HfCoNi$_2$Si$_4$ (Pm, #6), at 20 GPa; PET-OMAD-S (machine-learned potential) (remark: doubtful: it relaxed to a cell whose proportions differ from the given one's by over 8%); V/N 12 Å3/atom